Simulation summary

Within PET-MAD-S 1.6+D3(BJ) (machine-learned potential), ordered Mg₀.₅Zn₀.₅SiSb₁.₅P₀.₅ [No. 1] (uniaxial strain ε = -1.6% along [001]) (remark: without LO-TO splitting) is found to have a maximum zone-center phonon frequency (no LO-TO splitting) of 445 cm^-1. Within HSE, Ba₂RuRhSn₂ [No. 115] (remark: without LO-TO splitting) is found to have a maximum zone-center phonon frequency (no LO-TO splitting) of 212 cm^-1. Within N12, CuZr2As3 [P-4m2] (remark: without LO-TO splitting) is found to have a maximum zone-center phonon frequency (no LO-TO splitting) of 264 cm^-1. Within GGA-PBEsol, Ta₂O₅ [No. 43] (keeping the V₂O₅ lattice) (remark: without LO-TO splitting) is found to have a maximum zone-center phonon frequency (no LO-TO splitting) of 878 cm^-1. TlSbTeO₆ [No. 149] was studied in GGA-PBEsol (remark: without LO-TO splitting), where its maximum zone-center phonon frequency (no LO-TO splitting) equals 645 cm^-1. RbIn₄I₅ [No. 87] (+2.25% isotropic strain within the (001) plane) was studied in GGA-PBEsol (remark: without LO-TO splitting), where its maximum zone-center phonon frequency (no LO-TO splitting) equals 115 cm^-1. Within r²SCAN, AgCd₂BO₄ [No. 121] (remark: without LO-TO splitting) is found to have a maximum zone-center phonon frequency (no LO-TO splitting) of 830 cm^-1. CoP2O6 [P-31m] was studied in HSE (remark: not the ground state; without LO-TO splitting), where its maximum zone-center phonon frequency (no LO-TO splitting) equals 905 cm^-1.